Computed values

Q: What does r2SCAN+U+rVV10 give for Rb2MnFeBr6 in C2/m?
A: The m(Mn) is 4.50 μB and the m(Fe) is -3.59 μB.

Q: What does r2SCAN+rVV10 give for Cs2MnSnTe4 in Fddd?
A: The net spin moment is 0.00 μ_B/atom.

Task: estimate the r2SCAN meta-GGA result for ScHfRuIr in F-43m.
Answer: unscreened intraband plasma energy 2.87 eV, energy of the lowest plasmon mode 13.66 eV, Q_LSP (−ε′/ε″) at 633 nm 0.12, solar energy absorption of an opaque layer 45 %, T_vis of a 10 nm film 30 % and mean ε2 over 800–2500 nm (interband only, no Drude term) 44

Q: What does r2SCAN+U give for Sr2Ni(BO3)2 in C2/m?
A: The energy above the convex hull is 1 meV/atom and the density ρ is 4.71 g/cm³.